r2SCAN+SOC run on Zr2MoSi2 [P4/mbm], In substituting for Si, 1 in 12 finished: electronic density of states near the Fermi level (within about 0.4 eV) = 0.372 states/eV per atom